DFT results

Calculations on the V_Ga–F_O complex in monoclinic gallium(III) oxide (charge -1, spin 1/2, on the Ga site with 4 O at a mean 1.84 Å and the O site with 3 Ga at a mean 1.91 Å, about Cs symmetry, nucleus: Ga with 6 O at 1.96 to 2.04 Å, part of the defect, 3.71 Å from the atom with the most spin) with HSE06 (remark: the isotropic part lacks core polarization) yield a gallium-69 contact hyperfine constant of -1.87 MHz and an axial hyperfine coupling constant b of ⁶⁹Ga (with A∥ = a + 2b) of 0.38 MHz. Calculations on Ga_N in GaN (gallium(III) nitride) (charge 0, spin 1, about C3v symmetry, nucleus: Ga with 3 N at 1.96 to 1.97 Å and 1 Ga at 2.22 Å, 2.22 Å from the atom with the most spin) with r2SCAN on HSE06 geometries (remark: the isotropic part lacks core polarization; in a test radical the isotropic part was over 25% off the all-electron value) yield a gallium-69 contact hyperfine constant of -72.0 MHz and an axial hyperfine coupling constant b of ⁶⁹Ga (with A∥ = a + 2b) of -1.40 MHz.